Task: estimate the LDA result for the BiSnNi (11-20) surface (R-3m) (4.2 Å thick) (remark: doubtful: it includes the strain energy of another functional's geometry).
Answer: surface formation energy 0.84 J m-2

Q: What does LDA give for the GaIrTiMg (110) surface (F-43m) (15.3 Å thick) (remark: doubtful: it includes the strain energy of another functional's geometry)?
A: The surface formation energy is 2.09 J m-2.

Task: estimate the HSE result for the (101) surface of MgCoB (P4/nmm) (11.9 Å film) (remark: doubtful: it includes the strain energy of another functional's geometry).
Answer: surface formation energy 2.11 J m-2

Task: estimate the LDA result for the CdNaSbS3 (110) surface (C2/c) (8.5 Å thick) (remark: doubtful: it includes the strain energy of another functional's geometry).
Answer: surface formation energy 0.43 J m-2